Simulation summary

When Sr8V6O19 (C2) is calculated with r2SCAN+U, the mean on site force constant (Sr) is 110 N/m, the mean on site force constant (V) is 379 N/m and the mean on site force constant (O) is 174 N/m.

We ran r2SCAN+U on monoclinic KNiAl₂(PO₄)₃·2H₂O (C2/c, No. 15) and found that its mean on site force constant (K) is 21 N/m, its mean on site force constant (Ni) is 201 N/m, its mean on site force constant (Al) is 385 N/m, its mean on site force constant (H) is 269 N/m, its mean on site force constant (P) is 1055 N/m and its mean on site force constant (O) is 409 N/m.

We ran r2SCAN+rVV10 on orthorhombic K₅AuO₂I₂ (Pbam, No. 55) and found that its mean on site force constant (K) is 37 N/m, its mean on site force constant (Au) is 200 N/m, its mean on site force constant (O) is 124 N/m and its mean on site force constant (I) is 36 N/m.

When Pd21Ge8 (I41/a) is calculated with DFT (r2SCAN), the mean on site force constant (Pd) is 124 N/m and the mean on site force constant (Ge) is 128 N/m.

We ran DFT (r2SCAN) on scotlandite (lead sulphite) and found that its mean on site force constant (Pb) is 66 N/m, its mean on site force constant (S) is 694 N/m and its mean on site force constant (O) is 250 N/m.

We ran DFT (r2SCAN) on monoclinic Ag₂MnCr₂S₆ (C2/m, No. 12) and found that its mean on site force constant (Ag) is 78 N/m, its mean on site force constant (Mn) is 212 N/m, its mean on site force constant (Cr) is 200 N/m and its mean on site force constant (S) is 152 N/m.

When trigonal yttrium oxyselenide (Y₂O₂Se) (P-3m1, No. 164) is calculated with DFT (r2SCAN), the mean on site force constant (Y) is 204 N/m, the mean on site force constant (O) is 159 N/m and the mean on site force constant (Se) is 115 N/m.

We ran DFT (r2SCAN) on orthorhombic ScNiGe (Pnma, No. 62) and found that its mean on site force constant (Sc) is 113 N/m, its mean on site force constant (Ni) is 112 N/m and its mean on site force constant (Ge) is 162 N/m.